DFT results

When HfTaC₂ (P4/mmm) (at p = 20 GPa) is calculated with PBE (remark: without LO-TO splitting), the highest Γ-point phonon frequency is 681 cm⁻¹. When cubic perovskite barium stannate (+3% biaxial strain parallel to (111), zero out-of-plane strain) is calculated with r²SCAN, the average nearest-neighbor distance is 2.278 Å, the smallest first-neighbour distance of tin is 2.109 Å and the longest Sn–X distance (X = first-shell neighbor) is 2.109 Å. We ran PBE+D3(BJ) on ordered GaSe₀.₇₅S₀.₂₅ (P3m1) and found that its hole conductivity effective mass (directional harmonic mean) is 0.255 m_e. We ran PBE+D3(BJ) on InGa₃SeS₃ (P3m1) and found that its volume per atom is 23 A^3/atom.